Computed values

Crystal  Space group  Case  Functional  Remark  Result
CuAu-I ordered In$_{0.5}$Ga$_{0.5}$As  -  Cr$_{\mathrm{Ga}}$, chemically ordered alloy, most stable configuration at every charge state  r²SCAN  not checked against measurements  lowest principal value of the elastic dipole (positive if it expands the crystal) (charge 0) -2.5 eV; middle principal value of the elastic dipole (positive if it expands the crystal) (charge 0) -2.1 eV; highest principal value of the elastic dipole (positive if it expands the crystal) (charge 0) 4.0 eV
H-saturated 3C-SiC(001) (2×1) surface  -  neutral Ga atom on Si's site, in-plane supercell area 1.52 nm²  rev-vdW-DF2//r2SCAN+rVV10  r2SCAN+rVV10 missed its lab check; a carrier lies partly on the slab's underside  segregation energy from the ninth atomic layer to the top atomic layer (negative if favourable) -0.64 eV; segregation energy from the ninth atomic layer to the third atomic layer (between the dimer rows) (negative if favourable) 0.13 eV; segregation energy from the ninth atomic layer to the third atomic layer (under a dimer row) (negative if favourable) -0.04 eV; segregation energy from the ninth atomic layer to the top atomic layer, with that site's H gone to the gas as ½ H2 (negative if favourable) -0.89 eV
a-InGaZnO (In:Ga:Zn = 1:2:1)  -  O atom (bonded to 1 In, 2 Ga and 1 Zn; 2.87 Å from the defect) at interstitial H (charge -1; as a hydroxyl; nearest metals Zn at 2.3 Å, Ga at 2.6 Å, In at 2.7 Å, In at 2.7 Å and In at 2.8 Å)  r²SCAN  such values missed their lab check; a learned potential made the glass; metals trap two of the electrons, and in HSE06 such forms are almost never as stable as charge +1; includes a lasting rearrangement of the glass  quadrupole coupling C_Q of ¹⁷O 2.86 MHz; field-gradient asymmetry η 0.24
ordered Hf$_{0.5}$Zr$_{0.5}$O$_{2}$  Pc  N$_{\mathrm{O}}$-Al$_{\mathrm{Hf}}$ pair, polar orthorhombic phase, Hf and Zr in alternate (001) planes, charge +3, spin 1/2, on the O site with 2 Hf and 1 Zr at a mean 2.11 Å, about C1 symmetry, nucleus: Zr with 7 O at 2.05 to 2.32 Å, 3.11 Å from the atom with the most spin  PBEsol on HSE06 geometries  the isotropic part is numerically unsure by about 3 MHz; the isotropic part lacks core polarization  isotropic ⁹¹Zr hyperfine coupling a -14.6 MHz